DFT results

In2Al2P3As in R3m, on the lattice of In2Ga2P3As
functional: DFT-PBEsol
calculated energy band gap: 0.71 eV